Calculated properties

Crystal	Space group	Case	Method	Calculated energy band gap [eV]
lanthanum indium selenide (LaInSe2)	No. 31	-	hybrid DFT (HSE06)	1.67
magnesium lanthanum cadmium phosphide (Mg2LaCdP3)	No. 194	constrained to the Mg2LaZnP3 lattice	r2SCAN+SOC	0.16